Calculated properties

Formula; Symmetry; Case; Method; Remark; Result
bare W(110); -; "reaction Mo(PhEt)2 → C16H19Mo* + H* (by C-H scission; Mo(PhEt)2 = bis(ethylbenzene)molybdenum) at a full inhibitor layer of (dimethylamino)trimethylsilane (bound by SiMe3(NMe2) → SiC5H14N* + ½ H2; 2.0 per nm²), less one molecule per cell,, 1.48 nm² cell, gas at 10 Pa"; transition-state theory on rev-vdW-DF2//r2SCAN+rVV10; "not checked against measurements; a structure isn't fully relaxed; with estimated vibrations"; "log10 of the net turnover frequency in s⁻¹ at 150 °C, neglecting competing reactions 4.2; log10 of the net turnover frequency in s⁻¹ at 250 °C, neglecting competing reactions 4.1; log10 of the net turnover frequency in s⁻¹ at 350 °C, neglecting competing reactions 4.1"
4H-SiC; P6_3mc, no. 186; B–F complex (B_C–F_i), 4H polytype, charge +1, spin 1/2, on the quasi-cubic site of C, about Cs symmetry, nucleus: C with 4 Si at 1.87 to 1.92 Å, 3.15 Å from the atom with the most spin, mean of 2 alike; HSE06; -; "smallest-magnitude principal value of the ¹³C hyperfine tensor -0.61 MHz; ¹³C hyperfine principal value A_2 (intermediate in magnitude) -0.83 MHz; ¹³C hyperfine principal value A_zz (largest in magnitude) 10.4 MHz; core spin-polarisation contribution to the ¹³C Fermi contact term -3.76 MHz"